First-principles data

Crystal; Space group; Case; Theory; Remark; Result
Fe₃Ni; P4/mmm; -; DFT (PBEsol); -; "spin polarisation of the electronic states near the Fermi level -56.00 %; Voigt–Reuss–Hill shear modulus 67.29 GPa; aggregate Young's modulus Y (VRH) 181.7 GPa; maximum local spin moment 2.585 μ_B; ΔE relative to R3̄m 13.22 meV atom⁻¹; VRH Poisson's ratio 0.350"
KTlRuF6; F-43m; -; r2SCAN meta-GGA; -; "spin polarisation of the electronic states near the Fermi level -100 %; maximum local spin moment 1.544 μ_B"
HFeOSe; Pm; (010) plane strained biaxially by -3%, remaining dimensions unchanged; r2SCAN meta-GGA; doubtful; spin polarisation of the electronic states near the Fermi level 17.80 %
Cr₅Ir; P4/mmm; under 8 GPa; DFT (PBEsol); -; spin polarisation of the electronic states near the Fermi level 2.76 %
Hf₃VTe₈; R3̄m; -; r2SCAN+D3(BJ); -; spin polarisation of the electronic states near the Fermi level 50.99 %
Y₂Ni₃MnGe₄; P4̄m2; (001) plane strained biaxially by -1.6%; r2SCAN meta-GGA; doubtful; "spin polarisation of the electronic states near the Fermi level 8.78 %; strain energy 4.821 meV atom⁻¹"
CoAg₂Cu₃; P3m1; -; MS-PBEl; doubtful; spin polarisation of the electronic states near the Fermi level -28.05 %
Zr₄Co₃NiSi₄; I4̄2m; (001) plane strained biaxially by +1.5%, remaining dimensions unchanged; DFT (PBEsol); doubtful: the smearing may have much effect on the result; "spin polarisation of the electronic states near the Fermi level -17.05 %; maximum local spin moment 0.492 μ_B"
MnRhPd6; Fmmm; on the lattice of MnRhNi6; DFT (PBEsol); -; "spin polarisation of the electronic states near the Fermi level 29.13 %; maximum local spin moment 2.636 μ_B"
Fe3Sn2Ge; P6/mmm; spins up-up-down; DFT-LDA; -; "spin polarisation of the electronic states near the Fermi level 7.61 %; maximum local spin moment 1.334 μ_B"
RuRh₄Ni₅; P3m1; (0001) plane strained biaxially by +2.25%; r2SCAN meta-GGA; -; "spin polarisation of the electronic states near the Fermi level -34.49 %; maximum local spin moment 1.026 μ_B; strain energy 16.21 meV atom⁻¹; average in-plane normal stress (+ tensile, − compressive) 8.650 GPa"
Ba₂RuPbS₆; P4/mmm; under 2 GPa; HSE06 hybrid DFT; doubtful; spin polarisation of the electronic states near the Fermi level -48.65 %